cubic cesium lead iodide by B3PW91 → computed bandgap 1.90 eV
monoclinic ordered Sc$_{0.5}$Al$_{0.5}$N (Cm, No. 8) by PBEsol → ⟨d$_{NN}$⟩ (Sc site, 4-fold coordination) 2.078 angstrom
monoclinic InAl$_2$BN$_4$ (Pm, No. 6), at the lattice parameters of GaAl$_2$BN$_4$ by LAK → computed bandgap 3.36 eV
trigonal ordered MoS$_{1.5}$Se$_{0.5}$ (P3m1, No. 156), under biaxial strain of +3% in the (0001) plane by PBE0@PBE → computed smallest valence-to-conduction band gap at the same k-point 2.249 eV
tetragonal Ca$_2$TiVO$_6$ (P4/mmm, No. 123) by PBEsol → computed bandgap 0.00 eV
ThCr2Si2-type LaCo2P2 (I4/mmm) by PBEsol → average volume per atom 15.4 Å³ per atom
rhombohedral Hg$_2$PBr (R3m, No. 160) by PBEsol → average volume per atom 29.2 Å³ per atom
monoclinic HfPtSe$_4$ (P2/m, No. 10), under biaxial strain of -1.2% in the (100) plane by PBE+D3(BJ) → a-axis length 5.944 angstrom, unit cell dimension b 3.698 angstrom, cell length c 6.036 angstrom, density 8.636 g/cm³, mean nearest-neighbour distance 2.572 angstrom, minimum first-shell coordination distance d$_{min}$ of Pt 2.541 angstrom